Relaxed structures from a DFT study of the aqueous cleavage of the Ge-N bond of GeF3-NHGe(OH)3 (a cluster model of the oxidised surface of a nitride of Ge) by H3PO4; 3 further explicit waters

They can include metastable forms and fragments. Learned potentials proposed many of the starting structures.

The reactants' complex (3 F, 2 Ge, 13 H, 1 N, 10 O and 1 P atoms, singlet), relaxed in B3LYP-D4 in a continuum of water:
30
pbc="F F F"
O -1.261 -1.091 -0.97
Ge -1.573 -0.574 0.704
O -2.698 0.788 0.457
O -2.27 -1.892 1.663
N -0.087 -0.059 1.622
Ge 0.629 1.531 1.931
F -0.402 2.901 1.671
F 1.066 1.7 3.619
F 2.167 1.892 1.197
O -1.959 2.699 -1.276
P -0.731 2.2 -2.132
O 0.367 1.879 -1.053
O -1.115 0.817 -2.793
O -0.373 3.197 -3.161
O 1.602 -2.425 1.774
O 1.188 -2.187 -0.924
O 2.193 0.218 -1.734
H -0.387 -1.571 -1.026
H -3.092 1.124 1.28
H -2.919 -2.413 1.161
H 0.555 -0.843 1.835
H -2.275 2.043 -0.592
H 1.112 1.232 -1.337
H -1.206 0.06 -2.136
H 1.23 -3.197 2.23
H 2.522 -2.372 2.076
H 1.41 -2.995 -1.411
H 1.383 -2.37 0.028
H 1.902 -0.682 -1.438
H 3.023 0.39 -1.264

The products' complex (3 F, 2 Ge, 13 H, 1 N, 10 O and 1 P atoms, singlet), relaxed in B3LYP-D4 in a continuum of water:
30
pbc="F F F"
O -2.165 0.753 -3.249
Ge -1.342 0.587 -1.708
O -2.307 1.166 -0.365
O -0.777 -1.08 -1.642
N 0.262 1.674 -1.77
Ge -0.866 -1.521 2.182
F -1.474 0.256 2.033
F -0.243 -3.196 2.428
F -0.489 -1.129 3.865
O 0.377 -1.173 0.901
P 1.857 -0.612 1.01
O 1.766 0.9 0.56
O 2.67 -1.311 -0.117
O 2.444 -0.814 2.351
O 1.864 -1.222 -2.553
O 0.301 2.332 2.106
O -2.43 -2.132 1.616
H -2.614 1.61 -3.358
H -1.991 0.845 0.513
H -0.401 -1.276 -0.753
H 0.888 1.421 -0.975
H 0.685 2.514 2.978
H 1.244 1.504 1.204
H 2.343 -1.261 -1.089
H 0.888 -1.283 -2.462
H 2.133 -2.017 -3.04
H 0.045 2.677 -1.704
H 0.781 1.518 -2.644
H -3.04 -1.403 1.419
H -0.408 1.674 2.263

An intermediate (3 F, 2 Ge, 13 H, 1 N, 10 O and 1 P atoms, singlet), relaxed in B3LYP-D4 in a continuum of water:
30
pbc="F F F"
O -0.05 0.394 -2.472
Ge 0.956 1.362 -1.38
O 2.441 0.499 -0.965
O 1.446 2.881 -2.149
N 0.088 1.997 0.193
Ge -0.63 0.648 1.513
F -1.258 -0.594 2.652
F -2.295 0.926 0.818
F -0.836 1.984 2.714
O 0.051 -3.148 0.709
P -0.442 -2.084 -0.199
O 0.248 -2.193 -1.621
O -1.999 -2.22 -0.412
O -0.141 -0.628 0.232
O 1.985 -1.992 2.279
O 1.2 0.426 2.205
O -2.624 0.051 -1.689
H -1.022 0.402 -2.259
H 2.263 -0.322 -0.474
H 1.789 2.761 -3.05
H 0.753 2.612 0.681
H -3.418 0.249 -2.209
H 0.205 -1.336 -2.125
H 1.547 -0.553 2.234
H -2.377 -1.474 -0.962
H 1.337 -2.503 1.732
H 1.332 0.817 3.085
H 2.845 -2.117 1.848
H -2.701 0.549 -0.847
H -0.693 2.607 -0.083

An intermediate (3 F, 2 Ge, 13 H, 1 N, 10 O and 1 P atoms, singlet), relaxed in B3LYP-D4 in a continuum of water:
30
pbc="F F F"
O -0.175 0.399 2.849
Ge -1.506 0.934 1.829
O -1.174 2.37 0.837
O -2.749 1.287 3.032
N -2.09 -0.44 0.64
Ge -1.106 -0.716 -1.111
F -0.84 -2.473 -0.622
F -2.688 -1.15 -1.883
F -1.37 1.069 -1.477
O 2.596 1.118 0.381
P 1.942 -0.032 -0.395
O 2.775 -1.277 0.007
O 2.062 0.238 -1.929
O 0.462 -0.217 -0.047
O 1.66 -3.49 -0.539
O -0.11 -0.868 -2.657
O 1.399 3.249 0.806
H 0.571 0.065 2.324
H -1.239 2.125 -0.116
H -3.525 1.735 2.654
H -2.068 -1.334 1.149
H 0.438 3.009 0.855
H 2.361 -2.197 -0.241
H 0.018 -1.797 -2.906
H 1.476 3.876 0.069
H 1.902 -3.829 -1.416
H 1.264 -0.191 -2.415
H 0.717 -3.22 -0.612
H 2.078 2.037 0.517
H -3.08 -0.278 0.415

An intermediate (3 F, 2 Ge, 13 H, 1 N, 10 O and 1 P atoms, singlet), relaxed in B3LYP-D4 in a continuum of water:
30
pbc="F F F"
O -1.185 0.53 1.453
Ge -0.923 -1.234 1.561
O -1.572 -1.849 3.097
O -1.948 -2.001 0.308
N 0.795 -1.755 1.329
Ge 1.985 -1.279 0.049
F 2.39 -2.228 -1.415
F 2.824 0.299 0.126
F 3.393 -2.062 0.884
O -0.826 -2.125 -2.072
P -0.126 -0.726 -2.271
O 0.89 -0.971 -3.457
O -1.069 0.363 -2.661
O 0.636 -0.388 -0.974
O -0.32 3.644 -0.365
O 1.052 2.069 1.411
O -1.984 1.746 -0.708
H -0.339 1.049 1.538
H -1.228 -1.369 3.868
H -2.857 -1.658 0.279
H 1.187 -2.297 2.099
H -1.321 -2.174 -1.197
H 1.634 -1.553 -3.207
H -1.659 1.199 -1.512
H 0.287 3.179 0.262
H 0.212 3.834 -1.154
H 1.406 2.441 2.234
H 1.785 1.56 1.012
H -1.77 1.195 0.118
H -1.349 2.561 -0.636

An intermediate (3 F, 2 Ge, 13 H, 1 N, 10 O and 1 P atoms, singlet), relaxed in B3LYP-D4 in a continuum of water:
30
pbc="F F F"
O 0.993 -0.479 -3.949
Ge 0.512 -0.112 -2.276
O -1.251 -0.348 -2.1
O 0.818 1.631 -2.061
N 1.514 -1.234 -1.256
Ge 1.798 -1.134 0.523
F 2.943 0.027 1.253
F 0.916 -2.007 1.789
F 3.084 -2.412 0.537
O -0.271 0.885 2.981
P -0.71 0.658 1.518
O -1.322 1.987 1.012
O -1.815 -0.432 1.571
O 0.447 0.259 0.606
O 2.113 1.611 3.356
O -2.522 1.846 -1.197
O -1.748 -2.295 -0.215
H 0.446 -0.016 -4.604
H -1.463 -1.099 -1.495
H 0.628 1.906 -1.149
H 2.131 -1.867 -1.764
H 0.697 1.233 3.146
H -1.846 1.949 0.104
H -1.783 -1.184 0.886
H 2.567 1.152 2.619
H 2.255 2.559 3.2
H -2.122 1.024 -1.589
H -3.466 1.652 -1.082
H -2.542 -2.853 -0.262
H -1 -2.906 -0.103

An intermediate (3 F, 2 Ge, 13 H, 1 N, 10 O and 1 P atoms, singlet), relaxed in B3LYP-D4 in a continuum of water:
30
pbc="F F F"
O -1.66 1.21 0.112
Ge -1.954 -0.137 -0.968
O -2.062 -1.718 -0.23
O -3.486 0.024 -1.826
N -0.576 -0.172 -2.358
Ge 1.333 -0.163 -1.975
F 1.19 -1.926 -1.507
F 1.421 1.541 -2.578
F 2.51 -0.638 -3.2
O 0.64 2.341 0.273
P 1.889 1.555 0.545
O 2.177 1.129 1.959
O 3.179 2.377 0.074
O 1.887 0.214 -0.325
O -1.66 0.612 2.799
O 0.583 -0.616 2.847
O 0.269 -2.428 0.992
H -0.729 1.624 0.115
H -1.252 -1.988 0.275
H -3.643 0.926 -2.153
H -0.775 -1.017 -2.916
H -0.768 0.627 -2.98
H 1.267 0.092 2.507
H 3.075 2.815 -0.789
H -2.417 0.055 3.037
H -1.776 0.825 1.841
H -0.336 -0.149 2.867
H 0.52 -1.338 2.141
H 0.367 -3.356 1.258
H 0.787 -2.321 0.164

An intermediate (3 F, 2 Ge, 13 H, 1 N, 10 O and 1 P atoms, singlet), relaxed in B3LYP-D4 in a continuum of water:
30
pbc="F F F"
O -1.802 -0.828 0.326
Ge -1.877 -0.036 -1.24
O -3.371 -0.338 -2.118
O -1.761 1.711 -1.193
N -0.417 -0.711 -2.348
Ge 1.422 -0.203 -1.941
F 1.693 -1.916 -1.366
F 1.086 1.41 -2.672
F 2.795 -0.404 -3.026
O 2.334 1.387 1.872
P 1.777 1.779 0.466
O 2.593 2.798 -0.219
O 0.287 2.277 0.654
O 1.685 0.387 -0.28
O -1.211 0.966 2.323
O 1.044 -0.521 2.977
O 0.322 -2.298 0.955
H -1.004 -1.412 0.5
H -3.629 -1.275 -2.134
H -1.006 2.019 -0.642
H -0.482 -1.739 -2.363
H -0.624 -0.395 -3.308
H 1.861 0.589 2.331
H -0.277 1.805 1.358
H -1.941 1.43 2.762
H -1.617 0.329 1.688
H 0.18 -0.055 3.01
H 0.896 -1.221 2.299
H 0.14 -3.228 1.162
H 0.905 -2.305 0.167
